Simulation summary

HfGa2MgO6 [R3, rhombohedral], +2.4% strain applied along the [11-20] axis
functional: HSE06+BSE
refractive index at 589 nm including excitonic effects: 2.076

silicon carbide [P4_2/mnm, tetragonal]
functional: HSE06+BSE
refractive index at 589 nm including excitonic effects: 2.669
experimental value: SiC (4H, P63mc): refractive index 2.698 (at 498 nm)

InScK2O4 [P2/m, monoclinic]
functional: G0W0+BSE
refractive index at 589 nm including excitonic effects: 1.936

wurtzite MgSe [P63mc], +2.4% biaxial strain in the (10-10) plane, other dimensions held
functional: G0W0+BSE
refractive index at 589 nm including excitonic effects: 2.249
experimental value: unstrained MgSe (phase not stated): refractive index 2.42 (at 589 nm)

lutetium oxybromide [P4/nmm, tetragonal], at the lattice parameters of LaOBr
functional: HSE06+BSE
refractive index at 589 nm including excitonic effects: 2.197

chalcopyrite silver aluminum sulfide
functional: HSE06+BSE
refractive index at 589 nm including excitonic effects: 2.513
experimental value: refractive index 2.3 (chalcopyrite)

Mg2SSe [I-42d, tetragonal], -2% (001) biaxial strain
functional: HSE06+BSE
refractive index at 589 nm including excitonic effects: 2.326

MgCdS2 [R3m], +1.5% biaxial strain in the (0001) plane
functional: HSE06+BSE
refractive index at 589 nm including excitonic effects: 2.499